DFT results

At the DD-r2SCAN + one-dimensional multiphonon theory with HSE06 coupling level, a Li_Ga center in monoclinic Ga2O3 (4-coordinate Ga site, mean Ga–O bond length 1.84 Å, spin-only moments 2 μB (charge 0) and 1 μB (charge -1)) (remark: the host also self-traps holes; from an extrapolated curve; near or past the s-wave limit, so it only shows fast capture; such values missed their lab check badly, and real capture can be far faster) shows a direct multiphonon hole capture cross-section at 300 K, charge state -1 of 1.4e-15 cm².
According to HSE06 on r2SCAN+rVV10 geometries, h-BN-like Al0.67Sc0.33N with 8.33% Ga substitution on the cation sublattice, layers constrained to be planar (in-plane cell vectors of the wurtzite phase's (0001) plane scaled by -3% biaxial strain, one special quasi-random Al28Sc16Ga4N48 cell) (remark: not checked against measurements) has an energy of the highest occupied state measured from the wurtzite film's, with the anions as the common reference of 1.41 eV and an anion-aligned CBM shift from the wurtzite film of -0.53 eV.
According to ωB97M-V//ωB97X-D3(BJ), the gas-phase dissociative ionization e⁻ + Sn(O)Me → SnMe⁺ + O + 2 e⁻ (remark: not checked against measurements) has a 0 K thermochemical threshold energy of 10.33 eV.
According to r2SCAN meta-GGA, a Hf_In center in ZnGaInO4 (P2/m, No. 10) (q = +1 defect on the In lattice site with d(In–O) = 2.17–2.23 Å (×6), Ga/Zn row-ordered model) (remark: such values missed their lab check, which had only other elements) has a ΔEB(Zn 2p) relative to the perfect crystal (initial state, mean of 2 atoms 3.3 Å from the defect centre) of 0.34 eV, an initial-state Ga 2p core-level binding energy shift relative to the pristine crystal for an atom 3.3 Å from the defect center of 0.33 eV, a ΔEB(In 3d) relative to the perfect crystal (initial state, mean of 2 atoms 3.3 Å from the defect centre) of 0.30 eV, a ΔEB(In 3d) relative to the perfect crystal (initial state, mean of 3 atoms 3.4 Å from the defect centre) of 0.27 eV and an initial-state Ga 2p core-level binding energy shift relative to the pristine crystal for an atom 5.3 Å from the defect center of 0.56 eV.
According to RPBE//rev-vdW-DF2, SiCl(CH3)3_ads on ruthenium (0001) (remark: the same calculation in rev-vdW-DF2 missed its lab check) has an adsorbate binding energy (negative = attractive) of 0.27 eV and a formation energy with CH4(g), SiH4(g), HCl(g) and H2(g) as reference species of 0.36 eV.
At the DD-r2SCAN level, a Ti_i center in 4H-SiC (P63mc, No. 186) (most favourable atomic arrangement for each defect charge) (remark: not checked against measurements) shows a relaxation volume in charge state +2 with the Fermi level at the valence band maximum of 12.5 Å^3, a trace of the relaxation volume tensor for q = +2, EF at the CBM of 13.4 Å^3, a rate of change of the formation energy with equibiaxial tensile strain in (001), charge +2, Fermi level at the top of the valence band of -446 meV/% and a rate of change of formation energy with axial tensile strain, stress applied along [100] only, charge +2, electron chemical potential at the valence band maximum of -178 meV/%.
At the harmonic transition-state theory on rev-vdW-DF2 level, the reaction Hf(N(CH3)2)(Cp)* → Hf(Cp)* + N(CH3)2* on Si-terminated HfSi(210) (axes b < c < a) (remark: this method missed its lab check on barriers) shows a 200 °C forward rate constant, log10(k/s⁻¹) of -4.0, a 300 °C forward rate constant, log10(k/s⁻¹) of -1.0, a 400 °C forward rate constant, log10(k/s⁻¹) of 1.2 and a 300 °C reverse rate constant per site at unit coverages, log10(k/s⁻¹) of 6.5.
According to ωB97M-V//ωB97X-D3(BJ), the gas-phase dissociative electron attachment e⁻ + RhF2(NH2) → RhF(NH2)⁻ + F (remark: not checked against measurements; a ground state's spin is unsure) has a 0 K thermochemical threshold energy of 1.45 eV.
At the r2SCAN meta-GGA level, 4.5×10²⁰ cm⁻³ Te-doped SiC (polytype 3C, F-43m, Si-site dopant fraction 0.926%) (non-SOC calculation, ordered array of neutral impurities, host at its undoped r2SCAN lattice constants) (remark: not checked against measurements) shows a band velocity at EF normalised to the undoped value after correction for band folding by the dopant array of 0.97, a retained spectral weight (unfolded band, Fermi surface) of 85 %, a tellurium admixture in the band at the Fermi energy of 9.3 % and a pre-doping band weight on the replaced atom at EF of 0.6 %.
According to PBEsol on r2SCAN+rVV10 geometries, a freestanding (001)-oriented film of θ-phase Al2O3 (C2/m, 6 cation layers thick) (indexed on a 11.8 × 2.9 × 5.6 Å cell, 2×1 cell, with 1 × (O replaced by 2 F) on each face per 34 Å² cell) (remark: not checked against measurements) has a surface energy γ (mean of both faces, relative to the crystal and free HF and H2O at 0 K) of 0.80 J m⁻², an energy relative to the bulk α (corundum, R-3c) phase and free HF and H2O at 0 K of 236.9 meV per cation, an energy of the crystal that it was cut from relative to the bulk α (corundum, R-3c) phase of 94.7 meV per cation, a reaction energy relative to the bare film per O replaced by 2 F, consuming HF and releasing H2O (negative if favorable) of -3.311 eV and a vacuum-level difference ΔE_vac between the two sides (absolute value) of 0.00 eV.
At the rev-vdW-DF2 level, the reaction Co(CH2CHCH2)(CO)3(g) + Al(CH3)3(g) → CoAl(s) + 3 C2H2(g) + 3 CO(g) + 4 H2(g) (remark: this method missed its lab check, putting depositions too far uphill) shows a reaction energy (electronic) of 9.50 eV, a ΔG at 200 °C with each gas at 1 bar of 3.58 eV, a ΔG at 300 °C with each gas at 1 bar of 2.56 eV and a ΔG at 400 °C with each gas at 1 bar of 1.54 eV.
According to transition-state theory on ωB97M-V//r2SCAN+rVV10, the etch step (*N)2(*NH)Si(NH2) + HBr(g) → (*N)2(*NH)SiBr + NH3(g) (HBr replacing NH2) on β-Si3N4(0001) terminated with 6.0 NH2/nm² and 6.0 NH/nm² (1.50 nm² surface cell) (remark: r2SCAN+rVV10 missed its lab check on barriers; a higher saddle may lie on the way; the saddle covers only a later part of the step) has a common logarithm of the reaction frequency per free site in s⁻¹ at 25 °C, gas supplied at 1 Torr of -13.6, a common logarithm of the reaction frequency per free site in s⁻¹ at 250 °C, gas supplied at 1 Torr of -6.6, a common logarithm of the reaction frequency per free site in s⁻¹ at 600 °C, gas supplied at 1 Torr of -2.9, a log10(k [s⁻¹]) from the initial minimum at 25 °C of -18.8, a log10(k [s⁻¹]) from the initial minimum at 250 °C of -5.1 and a log10(k [s⁻¹]) from the initial minimum at 600 °C of 2.3.
At the ωB97M-V/SMD//B3LYP-D4 with no outer waters level, [Ga(NH2OH)(H2O)5]³⁺(aq) (octahedral, singlet, ligand bound by 1 O on N, protonated at amine N; ligand, in any protonation state: hydroxylamine) shows a Wiberg bond order from Ga to the ligand's O on N of 0.54, a lowest Ga–OH2 Wiberg bond index of 0.38 and a highest WBI among the Ga–H2O bonds of 0.39.
At the r2SCAN meta-GGA level, zinc blende GaN with Er on 25% of the cation sites (stress-free, one quasi-random Ga36Er12N48 cell) (remark: the same calculation in HSE06 missed its lab check; 4f levels left out) shows a computed band gap (counting any defect levels) of 2.20 eV.
At the rev-vdW-DF2 level, Mo_6 on single-layer MoS2 (lowest-energy structure found, unreacted with the surface) (remark: the same calculation in r2SCAN+rVV10 missed its lab check; rests on an intact structure that is metastable against reacting with the surface) shows a reaction energy for cluster(N) → cluster(N−1) + isolated adatom, all adsorbed of 3.79 eV and an energy to split into supported clusters of 4 and 2 atoms of 4.37 eV.
At the r2SCAN+rVV10 level, bis(ethylcyclopentadienyl)ruthenium adsorbed on a full inhibitor layer of ethanol (bound by EtOH → C2H5O* + ½ H2; 6.7 per nm²), less one molecule per cell, on clean W(110) surface (1.48 nm² supercell) (remark: the reference layer relaxed to a lower form) shows a shortest distance from the molecule's H to an inhibitor's C of 2.69 Å, a z(Ru, precursor) − z(top heavy atom, undisturbed layer) of 3.1 Å and a net QTAIM (Bader) charge of the adsorbed species of 0.01 e.